Relaxed structures from a DFT study of interstitial Cu at the Ga core of the 30° Shockley partial in GaSb (F-43m)

They can include metastable forms and reference structures, such as a clean host or a free molecule. Learned potentials proposed many of the starting structures, and made any amorphous part.

The defect in the dipole's cell (CuGa288Sb288, net moment 0.2 μB), relaxed in r2SCAN:
577
Lattice="23.1983 -21.2788 1.0439 21.9976 21.2788 -0.9209 0 0 17.3492" pbc="T T T"
Sb 13.518 10.179 -0.387
Ga 31.074 11.068 -0.312
Sb 18.606 6.637 -0.194
Sb 26.128 6.626 -0.165
Ga 21.115 7.512 -0.16
Ga 28.62 7.508 -0.225
Sb 21.087 10.168 -0.173
Sb 28.592 10.158 -0.226
Ga 23.593 11.047 -0.169
Ga 16.043 11.053 -0.244
Sb 16.074 13.72 -0.217
Ga 26.094 14.588 -0.163
Sb 23.707 3.085 -0.077
Ga 18.672 3.983 -0.12
Ga 26.197 3.975 -0.109
Sb 23.595 13.703 -0.131
Ga 18.597 14.595 -0.141
Sb 26.121 17.244 -0.082
Sb 18.659 17.254 -0.05
Ga 23.827 0.433 0.05
Ga 21.182 18.155 -0.022
Ga 16.462 0.449 0.065
Ga 29.043 -3.093 0.242
Sb 14.02 -0.484 0.16
Ga 14.037 -3.144 0.311
Sb 34.214 -3.881 0.413
Ga 11.61 -6.824 0.504
Ga 34.202 -6.567 0.529
Sb 11.627 -4.213 0.513
Sb 9.08 -7.581 0.642
Ga 6.61 -3.132 0.775
Ga 36.754 -3.049 0.915
Sb 6.65 -0.455 0.935
Ga 4.214 0.48 1.046
Sb 44.603 -0.458 1.179
Ga 42.132 0.45 1.238
Sb 4.564 3.12 1.296
Sb 36.942 -0.4 1.366
Ga 7.119 3.985 1.365
Sb 7.179 6.647 1.473
Ga 37.321 4.067 1.611
Sb 37.356 6.703 1.654
Ga 9.716 7.497 1.69
Sb 12.363 3.041 1.836
Sb 34.831 3.244 1.809
Ga 32.359 7.567 1.797
Sb 32.342 10.205 1.828
Ga 12.255 11.09 1.755
Sb 14.812 6.633 1.866
Sb 29.885 6.641 1.934
Sb 17.314 10.175 1.937
Sb 10.367 -0.674 2.01
Ga 14.866 3.973 1.96
Ga 29.94 3.989 1.994
Sb 22.373 6.625 2.017
Ga 17.328 7.515 1.96
Ga 24.873 7.506 2.006
Sb 24.842 10.159 1.996
Ga 27.34 11.038 1.952
Ga 19.828 11.053 1.994
Sb 19.844 13.712 2.031
Sb 27.333 13.688 1.986
Ga 22.354 14.597 2.049
Sb 32.523 -0.43 2.097
Sb 19.943 3.091 2.072
Sb 27.46 3.091 2.062
Ga 22.442 3.972 2.08
Sb 22.404 17.254 2.138
Ga 24.91 18.152 2.115
Sb 25.13 -0.454 2.208
Ga 20.097 0.443 2.245
Ga 27.619 0.439 2.158
Ga 22.768 -17.264 2.342
Sb 17.611 -0.45 2.294
Ga 12.737 0.437 2.275
Sb 20.265 -18.165 2.375
Sb 22.833 -14.609 2.424
Ga 25.345 -13.726 2.436
Ga 22.83 -6.641 2.437
Sb 22.765 -3.988 2.368
Ga 17.753 -3.102 2.398
Ga 25.265 -3.105 2.368
Ga 17.852 -13.703 2.491
Sb 17.854 -11.056 2.519
Sb 25.367 -11.068 2.467
Ga 20.352 -10.175 2.47
Ga 27.883 -10.19 2.514
Sb 20.329 -7.523 2.455
Sb 27.875 -7.53 2.488
Ga 15.315 -6.661 2.539
Sb 15.273 -4.008 2.488
Sb 30.318 -3.982 2.454
Ga 32.81 -3.048 2.479
Ga 30.389 -6.641 2.564
Ga 10.337 -3.261 2.62
Ga 34.821 0.714 2.557
Sb 32.941 -11.099 2.68
Ga 12.849 -10.218 2.661
Sb 12.835 -7.578 2.696
Sb 35.483 -7.504 2.729
Ga 7.826 -6.714 2.829
Sb 7.842 -4.072 2.889
Ga 38.013 -6.662 2.988
Ga 8.109 0.453 2.994
Sb 38.063 -3.993 3.055
Ga 40.618 -3.125 3.175
Sb 3.05 -0.459 3.219
Ga 0.578 0.457 3.285
Sb 40.9 -0.47 3.394
Ga 38.439 0.411 3.427
Sb 8.429 3.069 3.519
Sb 38.538 3.092 3.724
Ga 36.113 7.563 3.844
Ga 10.997 3.88 3.93
Sb 10.994 6.572 3.89
Ga 33.623 4.174 3.978
Sb 33.591 6.78 3.978
Ga 13.514 7.496 4.008
Sb 13.52 10.177 3.951
Ga 31.093 11.055 4.022
Sb 31.205 3.104 4.147
Sb 18.598 6.629 4.145
Ga 28.631 7.52 4.11
Sb 28.598 10.169 4.11
Ga 16.041 11.056 4.094
Sb 16.068 13.725 4.126
Sb 16.152 3.089 4.171
Ga 18.665 3.973 4.222
Ga 26.2 3.973 4.226
Sb 26.139 6.627 4.17
Ga 21.108 7.509 4.178
Sb 21.088 10.166 4.163
Ga 23.594 11.05 4.168
Sb 23.606 13.707 4.204
Ga 18.591 14.598 4.204
Ga 26.109 14.595 4.173
Ga 31.272 0.428 4.255
Sb 23.712 3.088 4.257
Sb 18.643 17.257 4.303
Sb 26.158 17.254 4.251
Ga 21.163 18.155 4.321
Sb 21.395 -0.451 4.398
Sb 28.808 -0.45 4.382
Ga 16.294 0.445 4.433
Ga 23.88 0.438 4.372
Sb 23.997 -18.16 4.504
Ga 26.519 -17.262 4.517
Ga 21.507 -3.102 4.528
Ga 19.027 -17.268 4.563
Sb 19.084 -14.612 4.639
Sb 26.595 -14.606 4.608
Ga 21.585 -13.723 4.603
Sb 21.598 -11.066 4.635
Ga 24.105 -10.184 4.633
Sb 24.087 -7.528 4.615
Ga 26.597 -6.652 4.642
Ga 19.076 -6.644 4.626
Sb 19.017 -3.992 4.563
Sb 26.533 -3.996 4.561
Ga 29.033 -3.096 4.593
Sb 13.795 -0.479 4.553
Ga 29.12 -13.728 4.675
Sb 29.155 -11.062 4.696
Ga 16.606 -10.18 4.7
Sb 16.583 -7.533 4.692
Sb 34.184 -3.91 4.707
Ga 14.011 -3.126 4.652
Sb 14.12 -11.084 4.795
Ga 31.682 -10.183 4.823
Sb 31.694 -7.499 4.764
Ga 11.547 -6.65 4.85
Ga 34.24 -6.636 4.892
Sb 11.523 -3.982 4.865
Sb 9.073 -7.576 4.979
Ga 6.669 -3.143 5.105
Ga 34.957 0.777 5.063
Sb 6.916 -0.478 5.211
Ga 36.904 -3.109 5.266
Ga 4.418 0.453 5.335
Sb 44.508 -0.456 5.552
Ga 42.032 0.459 5.635
Sb 4.591 3.11 5.622
Sb 37.3 -0.425 5.703
Ga 7.134 3.978 5.684
Cu 34.953 -1.611 5.759
Sb 7.191 6.643 5.798
Ga 37.348 4.058 5.917
Sb 37.364 6.696 5.989
Ga 9.723 7.495 6.021
Sb 34.869 3.208 6.08
Ga 12.258 11.082 6.096
Sb 12.323 3.024 6.191
Sb 14.799 6.618 6.209
Ga 32.352 7.575 6.18
Sb 32.34 10.21 6.186
Ga 14.845 3.951 6.305
Ga 29.93 3.987 6.298
Sb 29.879 6.641 6.274
Ga 17.319 7.505 6.298
Ga 24.875 7.504 6.338
Sb 17.311 10.168 6.272
Sb 24.841 10.157 6.332
Ga 19.827 11.046 6.329
Ga 27.338 11.034 6.291
Sb 27.326 13.683 6.33
Sb 32.695 -0.378 6.393
Sb 19.949 3.091 6.407
Sb 27.452 3.091 6.403
Ga 22.446 3.972 6.416
Sb 22.376 6.626 6.352
Sb 19.849 13.705 6.364
Ga 22.358 14.596 6.381
Ga 24.921 18.158 6.437
Ga 20.123 0.443 6.54
Ga 27.576 0.44 6.545
Sb 22.414 17.254 6.464
Sb 17.644 -0.455 6.564
Sb 25.099 -0.458 6.575
Sb 20.246 -18.158 6.721
Ga 22.757 -17.263 6.685
Sb 22.762 -3.99 6.712
Ga 17.755 -3.107 6.722
Ga 25.261 -3.109 6.712
Sb 22.827 -14.608 6.765
Ga 17.857 -13.705 6.824
Ga 25.338 -13.719 6.775
Sb 25.367 -11.062 6.804
Ga 20.352 -10.175 6.811
Sb 20.325 -7.523 6.799
Sb 27.881 -7.524 6.824
Ga 22.826 -6.643 6.779
Sb 15.276 -4.013 6.807
Sb 30.336 -3.971 6.799
Ga 12.572 0.424 6.774
Sb 17.854 -11.057 6.859
Ga 27.884 -10.185 6.855
Ga 15.321 -6.665 6.864
Ga 30.399 -6.636 6.908
Ga 32.847 -3.06 6.858
Sb 32.943 -11.102 7.018
Ga 12.849 -10.222 6.962
Sb 12.839 -7.583 6.96
Sb 35.488 -7.514 7.109
Ga 10.306 -3.257 7.143
Ga 7.819 -6.725 7.172
Ga 38.018 -6.663 7.342
Sb 7.818 -4.086 7.262
Sb 38.073 -3.998 7.473
Ga 40.61 -3.11 7.532
Sb 3.106 -0.451 7.477
Ga 7.936 0.478 7.499
Ga 0.632 0.459 7.56
Sb 10.291 -0.666 7.757
Sb 40.772 -0.444 7.801
Sb 8.391 3.089 7.875
Ga 38.302 0.526 8.012
Sb 38.517 3.174 8.097
Sb 10.985 6.577 8.232
Ga 36.111 7.566 8.18
Ga 10.975 3.89 8.28
Ga 33.629 4.008 8.316
Sb 33.627 6.664 8.299
Ga 13.508 7.496 8.349
Sb 13.521 10.174 8.292
Sb 28.592 10.156 8.448
Ga 16.045 11.048 8.432
Ga 31.074 11.066 8.362
Sb 16.171 3.086 8.505
Sb 31.167 3.119 8.478
Sb 18.605 6.636 8.481
Sb 26.127 6.625 8.51
Ga 21.114 7.512 8.514
Ga 28.621 7.506 8.451
Sb 21.087 10.167 8.502
Ga 23.592 11.048 8.506
Sb 16.079 13.713 8.466
Sb 23.594 13.704 8.544
Ga 18.6 14.596 8.536
Ga 26.094 14.589 8.512
Ga 31.409 0.481 8.604
Sb 23.707 3.084 8.597
Ga 18.672 3.983 8.555
Ga 26.197 3.974 8.568
Sb 26.121 17.244 8.592
Sb 18.67 17.254 8.631
Sb 21.34 -0.451 8.748
Sb 28.915 -0.45 8.68
Ga 16.461 0.449 8.739
Ga 23.829 0.433 8.724
Ga 21.19 18.156 8.654
Sb 24.008 -18.16 8.832
Ga 26.53 -17.264 8.843
Sb 14.019 -0.484 8.834
Ga 19.03 -17.254 8.916
Sb 26.6 -14.608 8.936
Ga 21.585 -13.718 8.944
Sb 19.001 -3.989 8.903
Sb 26.544 -3.989 8.899
Ga 21.493 -3.102 8.867
Ga 29.051 -3.098 8.942
Sb 19.082 -14.601 8.984
Ga 29.127 -13.739 9.006
Sb 21.603 -11.063 8.974
Sb 29.156 -11.071 9.032
Ga 16.594 -10.185 9.038
Ga 24.11 -10.181 8.972
Sb 16.566 -7.534 9.033
Sb 24.095 -7.525 8.952
Ga 19.061 -6.642 8.966
Ga 26.605 -6.646 8.978
Ga 14.037 -3.144 8.985
Sb 14.095 -11.065 9.131
Sb 31.688 -7.508 9.106
Sb 34.228 -3.885 9.103
Ga 31.68 -10.187 9.161
Ga 11.61 -6.825 9.177
Ga 34.204 -6.572 9.222
Sb 11.627 -4.213 9.187
Sb 9.079 -7.582 9.316
Ga 6.609 -3.131 9.449
Ga 36.772 -3.038 9.616
Sb 6.65 -0.455 9.609
Ga 4.214 0.48 9.719
Sb 44.602 -0.457 9.855
Ga 42.131 0.452 9.924
Sb 4.564 3.12 9.97
Ga 7.119 3.985 10.039
Sb 36.933 -0.393 10.097
Sb 7.179 6.646 10.148
Ga 37.315 4.075 10.307
Sb 37.354 6.708 10.336
Ga 9.717 7.497 10.365
Ga 12.255 11.092 10.431
Sb 12.363 3.041 10.51
Sb 34.835 3.225 10.506
Sb 14.812 6.632 10.542
Ga 32.36 7.564 10.47
Sb 32.342 10.202 10.5
Ga 14.866 3.972 10.635
Sb 29.886 6.636 10.607
Ga 17.328 7.514 10.636
Sb 17.314 10.174 10.614
Ga 27.339 11.039 10.625
Sb 10.367 -0.674 10.684
Sb 19.943 3.092 10.746
Sb 27.459 3.089 10.738
Ga 29.94 3.982 10.679
Sb 22.373 6.626 10.691
Ga 24.872 7.506 10.68
Sb 24.842 10.159 10.67
Ga 19.828 11.052 10.669
Sb 19.845 13.711 10.708
Sb 27.332 13.689 10.66
Ga 22.354 14.597 10.725
Sb 32.535 -0.442 10.822
Ga 27.622 0.437 10.836
Ga 22.442 3.973 10.754
Sb 22.406 17.253 10.815
Ga 24.912 18.152 10.791
Sb 25.132 -0.455 10.881
Ga 12.737 0.437 10.949
Ga 20.097 0.443 10.918
Ga 22.769 -17.263 11.018
Sb 22.765 -3.987 11.043
Ga 25.265 -3.107 11.047
Sb 17.611 -0.45 10.968
Sb 20.266 -18.163 11.055
Sb 22.834 -14.609 11.1
Ga 25.346 -13.725 11.111
Sb 25.368 -11.068 11.142
Ga 20.352 -10.174 11.145
Sb 20.328 -7.522 11.13
Ga 22.829 -6.641 11.112
Sb 30.348 -3.982 11.145
Ga 17.752 -3.102 11.072
Ga 17.851 -13.701 11.17
Sb 17.853 -11.054 11.195
Ga 27.883 -10.19 11.19
Sb 27.874 -7.531 11.164
Ga 15.314 -6.661 11.213
Ga 30.388 -6.643 11.248
Sb 15.272 -4.009 11.162
Ga 32.857 -3.064 11.202
Ga 12.849 -10.219 11.335
Ga 10.337 -3.262 11.293
Ga 34.815 0.718 11.347
Sb 32.942 -11.101 11.357
Sb 12.834 -7.578 11.369
Sb 35.479 -7.506 11.42
Ga 7.826 -6.713 11.502
Sb 7.842 -4.072 11.563
Ga 38.011 -6.656 11.661
Ga 8.108 0.453 11.668
Sb 38.07 -3.994 11.752
Ga 40.618 -3.124 11.848
Sb 3.053 -0.459 11.893
Ga 0.582 0.457 11.959
Sb 40.895 -0.469 12.074
Ga 38.432 0.401 12.183
Sb 8.429 3.069 12.194
Sb 38.541 3.091 12.408
Ga 36.109 7.57 12.524
Ga 10.997 3.88 12.604
Sb 10.995 6.571 12.565
Sb 13.519 10.177 12.627
Ga 33.622 4.178 12.662
Sb 33.589 6.783 12.653
Ga 13.513 7.497 12.684
Ga 31.093 11.056 12.694
Sb 16.153 3.089 12.846
Sb 31.207 3.096 12.828
Sb 18.598 6.629 12.821
Sb 26.139 6.627 12.844
Ga 28.631 7.521 12.782
Sb 21.088 10.166 12.838
Sb 28.598 10.17 12.782
Ga 23.594 11.05 12.843
Ga 16.04 11.058 12.769
Sb 16.063 13.726 12.8
Ga 26.109 14.595 12.848
Sb 23.711 3.088 12.931
Ga 18.665 3.973 12.897
Ga 26.199 3.973 12.902
Ga 21.108 7.509 12.853
Sb 23.606 13.707 12.88
Ga 18.586 14.597 12.879
Sb 26.159 17.253 12.927
Ga 23.879 0.438 13.044
Ga 31.268 0.417 12.984
Sb 18.642 17.255 12.976
Ga 21.161 18.153 12.997
Sb 21.394 -0.45 13.071
Sb 28.803 -0.455 13.059
Ga 16.294 0.445 13.108
Sb 23.999 -18.16 13.179
Ga 19.024 -17.266 13.242
Ga 26.521 -17.262 13.192
Sb 19.015 -3.991 13.237
Sb 26.538 -3.996 13.235
Ga 21.504 -3.102 13.202
Sb 13.795 -0.479 13.228
Sb 19.085 -14.61 13.317
Sb 26.595 -14.606 13.283
Ga 21.585 -13.722 13.278
Sb 21.599 -11.065 13.31
Ga 24.105 -10.184 13.307
Sb 24.086 -7.528 13.29
Ga 26.596 -6.651 13.316
Ga 19.076 -6.643 13.301
Ga 14.01 -3.126 13.327
Ga 29.042 -3.1 13.275
Ga 29.12 -13.728 13.35
Sb 29.155 -11.064 13.371
Ga 16.605 -10.178 13.375
Sb 16.583 -7.531 13.367
Sb 31.696 -7.504 13.439
Sb 34.248 -3.884 13.434
Sb 14.118 -11.079 13.471
Ga 31.681 -10.182 13.498
Ga 11.547 -6.65 13.524
Ga 34.216 -6.569 13.546
Sb 11.523 -3.981 13.539
Sb 9.073 -7.576 13.652
Ga 6.67 -3.143 13.78
Ga 36.814 -3.081 13.923
Sb 6.918 -0.479 13.886
Ga 34.901 0.706 13.857
Ga 4.42 0.453 14.01
Sb 44.516 -0.458 14.226
Ga 42.042 0.453 14.304
Sb 4.593 3.11 14.298
Sb 37.185 -0.461 14.359
Ga 7.135 3.978 14.359
Sb 7.191 6.642 14.473
Ga 37.344 4.07 14.589
Sb 34.876 3.205 14.747
Sb 37.365 6.705 14.664
Ga 9.724 7.496 14.695
Ga 12.254 11.094 14.767
Sb 12.324 3.024 14.866
Sb 14.799 6.618 14.884
Sb 29.877 6.646 14.946
Ga 32.349 7.583 14.853
Sb 17.309 10.169 14.947
Sb 32.338 10.216 14.86
Ga 14.846 3.951 14.98
Ga 29.93 3.993 14.97
Sb 22.376 6.626 15.026
Ga 17.318 7.507 14.974
Ga 24.876 7.505 15.012
Sb 24.842 10.157 15.006
Ga 19.826 11.047 15.004
Ga 27.339 11.034 14.965
Sb 19.847 13.706 15.038
Sb 27.327 13.683 15.005
Sb 32.744 -0.376 15.075
Sb 19.949 3.092 15.082
Sb 27.452 3.092 15.077
Ga 22.447 3.973 15.091
Ga 22.357 14.595 15.056
Sb 22.412 17.253 15.14
Ga 24.92 18.158 15.113
Sb 17.645 -0.455 15.238
Sb 25.093 -0.457 15.248
Ga 20.124 0.443 15.215
Ga 27.568 0.44 15.217
Sb 20.249 -18.162 15.395
Ga 22.757 -17.262 15.359
Sb 22.828 -14.607 15.439
Sb 22.76 -3.989 15.384
Ga 17.755 -3.106 15.397
Ga 25.258 -3.108 15.381
Ga 12.573 0.424 15.449
Ga 17.857 -13.7 15.499
Ga 25.339 -13.717 15.45
Sb 17.855 -11.053 15.534
Sb 25.369 -11.06 15.479
Ga 20.353 -10.173 15.485
Ga 27.886 -10.181 15.528
Sb 20.326 -7.522 15.474
Sb 27.884 -7.519 15.498
Ga 15.321 -6.663 15.539
Ga 22.826 -6.642 15.454
Sb 15.276 -4.012 15.482
Sb 30.368 -3.958 15.471
Ga 32.878 -3.013 15.508
Ga 12.848 -10.218 15.638
Sb 12.838 -7.58 15.635
Ga 30.401 -6.624 15.575
Sb 32.943 -11.102 15.691
Sb 35.473 -7.504 15.756
Ga 7.82 -6.725 15.847
Ga 10.307 -3.257 15.818
Sb 7.819 -4.087 15.937
Ga 38.002 -6.654 16.009
Sb 38.048 -3.99 16.112
Ga 40.591 -3.115 16.198
Sb 3.109 -0.452 16.153
Ga 0.636 0.458 16.234
Ga 7.936 0.478 16.175
Sb 10.291 -0.666 16.432
Sb 40.779 -0.452 16.466
Ga 38.302 0.495 16.592
Sb 8.391 3.089 16.55
Sb 38.515 3.15 16.752
Sb 10.984 6.579 16.907
Ga 36.109 7.573 16.852
Ga 10.976 3.891 16.954
Ga 33.633 4.024 16.956
Sb 33.624 6.677 16.974
Ga 13.507 7.499 17.022
Sb 31.17 3.132 17.147
Ga 31.392 0.493 17.203
Sb 16.171 3.086 17.18
Sb 21.34 -0.451 17.423
Sb 28.907 -0.443 17.353
Sb 24.009 -18.16 17.506
Ga 26.53 -17.264 17.517
Ga 21.493 -3.102 17.541
Ga 19.023 -17.262 17.585
Sb 26.6 -14.608 17.61
Ga 21.583 -13.72 17.618
Sb 21.603 -11.065 17.648
Ga 24.109 -10.181 17.646
Sb 24.095 -7.525 17.626
Ga 19.061 -6.641 17.641
Sb 19.001 -3.988 17.577
Sb 26.54 -3.987 17.566
Sb 19.081 -14.606 17.656
Ga 29.127 -13.738 17.68
Sb 29.156 -11.071 17.706
Ga 16.594 -10.182 17.713
Sb 16.567 -7.532 17.708
Ga 26.605 -6.644 17.65
Sb 14.096 -11.06 17.806
Ga 31.679 -10.186 17.832
Sb 31.688 -7.507 17.773
